ruthenium trioxide (P6₃22) | HSE03 | D(E) averaged from about 0.4 eV below to about 0.4 eV above EF 0.351 states/eV per atom
Cu₂C₃S₃ (P-1), Be on the S site (Be_S) (site 1 of 3), 1 in every 12 substituted | N12 | D(E) averaged from about 0.4 eV below to about 0.4 eV above EF 0.188 states/eV per atom
Ag8Sn3 (C2/m), (100) surface, 13.6 Å film | TASK | D(E) averaged from about 0.2 eV below to about 0.2 eV above EF 0.266 states/eV per atom
chromium monogermanide, film with its surfaces parallel to the (10-10) planes, thickness ≈ 12 Å, Ga substituted for the outermost Ge | r²SCAN | E_vac − EF 4.5 eV
kesterite CZTSe (I-4), Pd on the Sn site (Pd_Sn), 1 in every 4 substituted | PET-OMat-S (machine-learned potential) | substitution energy E_sub 1.3 eV
Pd₄Au₃Al(100) (I4/mmm), thickness t = 10.2 Å | PET-OMat-S (machine-learned potential) | surface energy γ 1.2 J/m2
TiNiP(001) (Pnma), thickness t = 10.3 Å | PBEsol | surface energy γ 2.5 J/m2
ZrNbMn₄ (F-43m) | N12 | D(E) averaged from about 0.4 eV below to about 0.4 eV above EF 1.361 states/eV per atom | spin polarisation of the electronic states near the Fermi level 12.83 % | maximum atom-resolved spin moment 0.842 μB